Within PBEsol, a substitutional Ca impurity at the Y site (next to 12 Y) in Y2La (space group P-6m2) (6.25% Ca) is found to have a N(E) within ~0.4 eV of EF of 1.674 states/eV per atom.

MoTiS2Te2 (space group P3m1) was studied in LDA, where its N(E) within ~0.4 eV of EF equals 0.454 states/eV per atom.

Within LDA, TaSiC2 (space group P3m1) is found to have a N(E) within ~0.4 eV of EF of 0.268 states/eV per atom.

Pt2SrBaSb6 (space group C2) was studied in r²SCAN, where its N(E) within ~0.4 eV of EF equals 0.413 states/eV per atom.